r²SCAN run on Cu₂ZrAs₂ (copper zirconium arsenide) (P3̄m1) finished: lattice constant a = 3.948 Å, lattice constant c = 6.352 Å, density = 7.132 g/cm³, mean distance to the nearest neighbour = 2.467 Å, mean distance from Zr to its 6 nearest neighbours = 2.771 Å
r²SCAN+D3(BJ)-ATM run on ordered MoS₀.₅Se₀.₅Te, freestanding sheet (remark: doubtful) finished: ionization energy = 5.35 eV
HSE06 run on ordered Cd₀.₈Zn₀.₂Te (I4̄), point defect Se_Te (next to 3 Cd and 1 Zn), 1 in every 15 substituted finished: computed widest gap near the Fermi level = 1.572 eV, computed gap between filled and empty levels = 1.572 eV; vs measured: Cd0.8Zn0.2Te (alloy, F-43m): optical gap 1.57 eV (300 K, transmission cut-on energy, optical transmission)
PET-OMAD-S (machine-learned potential) run on B₃N₂P (I4̄m2), (100)-oriented surface, 5.5-Å-thick slab finished: surface energy = 1.42 J/m²
HSE06 run on BaAgVTe₃ (barium silver vanadium telluride) (P2₁/m) finished: magnetic moment = 0.33 μB per atom
MS1 run on dihafnium selenide (Hf₂Se), thin (0001)-oriented layer, ca. 12 Å thick, outermost hafnium exchanged for titanium finished: magnetic moment = 0.47 μB per atom
HSE06 run on La₃Cu₄P₄ (lanthanum copper phosphide) (Immm) finished: density of states within about 0.4 eV of the Fermi level = 0.295 states/eV per atom
r²SCAN+rVV10 run on Y₄Hf₂ZrO₁₂ (yttrium hafnium zirconium oxide) (P1) (remark: doubtful) finished: hole mass (harmonic mean over directions) = 2.009 m_e